Computed values

GaN, beryllium–fluorine defect pair (Be<sub>Ga</sub>–F<sub>i</sub>), defect charge 0, C1 point symmetry; HSE06 at r²SCAN's lattice; bond length r(F–N) in the defect centre: 1.478 Å; bond length r(Be–F) in the defect centre: 1.624 Å